Computed values

Calculations on Mo on As's site in Cs3AsS4 [Pnma] with DD-RSH-CAM yield a transition level above valence band (+1/0) of 2.34 eV, a transition level below conduction band (+1/0) of 2.49 eV, a transition level above valence band (0/-1) of 3.42 eV and a transition level below conduction band (0/-1) of 1.41 eV.
Calculations on Se on As's site in Na3As [P63/mmc] with r2SCAN with HSE06 band edges (remark: further charges may be stable) yield a transition level above valence band (+1/0) of 0.73 eV and a transition level below conduction band (+1/0) of 0.01 eV.
Calculations on an interstitial H atom (H_i) in AgIn2PSe2 [I-4m2] with r2SCAN+rVV10 with HSE06 band edges yield a transition level above valence band (+1/0) of 0.85 eV and a transition level below conduction band (+1/0) of 0.01 eV.
Calculations on substitutional Se on the As site (SeAs) in Sr3Si2As4 [C2/c] (Wyckoff site 8f, x = 0.24, y = 0.43, z = 0.25) with DD-RSH-CAM yield a transition level above valence band (+1/0) of 1.56 eV and a transition level below conduction band (+1/0) of 0.03 eV.
Calculations on S vacancy in Sc2S3 [Fddd] (site 16e at 0.37 0.12 0.12) with hybrid DFT (HSE06) (remark: further charges may be stable) yield a transition level above valence band (+2/+1) of 1.91 eV, a transition level below conduction band (+2/+1) of 0.08 eV, a transition level above valence band (+1/0) of 1.97 eV and a transition level below conduction band (+1/0) of 0.02 eV.
With r2SCAN+rVV10 with HSE06 band edges, we obtain for Ni on Ge's site in orthorhombic GeS [Pnma] (remark: further charges may be stable) a transition level above valence band (0/-1) of 0.95 eV, a transition level below conduction band (0/-1) of 0.74 eV, a transition level above valence band (-1/-3) of 1.25 eV and a transition level below conduction band (-1/-3) of 0.44 eV.
Calculations on substitutional B on the Si site (BSi) in 3C-silicon carbide with hybrid DFT (HSE06) yield a transition level above valence band (0/-1) of 0.40 eV and a transition level below conduction band (0/-1) of 1.83 eV. In the lab, SiC (3C, F-43m) shows a defect level above the valence band of 0.7 eV (for B, acceptor) and a defect level above the valence band of 0.3 eV (for B, acceptor, shallow boron level).
Calculations on substitutional F on the O site (FO) in RbNa2BO3 [Pmmn] (2b site (0.25, 0.75, 0.96)) with r2SCAN with HSE06 band edges yield a transition level above valence band (+1/0) of 4.00 eV, a transition level below conduction band (+1/0) of 0.85 eV, a transition level above valence band (0/-1) of 4.56 eV and a transition level below conduction band (0/-1) of 0.29 eV.
With hybrid DFT (HSE06), we obtain for substitutional F on the Cl site (FCl) in NbSe2Cl2 [P-1] (lattice site 2i, frac. coords [0.16, 0.99, 0.78]) (remark: further charges may be stable) a transition level above valence band (+1/0) of 0.07 eV and a transition level below conduction band (+1/0) of 1.81 eV.
With r2SCAN+rVV10 with HSE06 band edges, we obtain for O on the N site (ON) in CdCON2H4Cl2 [P-1] (lattice site 2i, frac. coords [0.23, 0.84, 0.42]) a transition level above valence band (+1/0) of 3.77 eV and a transition level below conduction band (+1/0) of 1.48 eV.
With r2SCAN+rVV10 with HSE06 band edges, we obtain for substitutional F on the Te site (FTe) in ordered MgTe0.5S0.5 [P3m1] a transition level above valence band (+1/-1) of 2.17 eV and a transition level below conduction band (+1/-1) of 0.23 eV.
With r2SCAN with HSE06 band edges, we obtain for B on the Al site (BAl) in huntite-type holmium aluminum borate (remark: further charges may be stable; 4f levels left out) a transition level above valence band (0/-2) of 6.01 eV and a transition level below conduction band (0/-2) of 1.52 eV.